Simulation summary

| compound | space group | method | min. optical phonon freq. at Γ (imag. as negative) [cm^-1] |
|---|---|---|---|
| CdHgTe2 | Pmn2_1, #31 | PBEsol+D3 | 20.09 |
| Pt2IrIn | P4/mmm, #123 | DFT (PBEsol) | 100.6 |